First-principles data

We ran PBE on Cd4Zn4SbSe5Te2 (P1) (close pair) and found that its shortest distance between the two Sb atoms is 3.050 Å.
When In2Ga6Te2SbSe5 (Pm) (close pair) is calculated with PBE+D3(BJ), the shortest distance between the two Sb atoms is 3.917 Å.
We ran PBE on Ga8SbAs7 (P-4m2, #115) (widely separated impurity pair) and found that its shortest distance between the two Sb atoms is 5.827 Å.
When W9Ge6Si10Sb2 (C2/m, #12) (widely separated impurity pair) is calculated with PBE, the shortest distance between the two Sb atoms is 4.254 Å.
When Ga12SbTe8Se3 (P3, #143) (widely separated impurity pair) is calculated with r²SCAN+D3(BJ), the shortest distance between the two Sb atoms is 6.334 Å.
When Pt2Sn2SbS7 (Pm, #6) (intermediate pair) is calculated with r²SCAN+D3(BJ), the shortest distance between the two Sb atoms is 3.701 Å.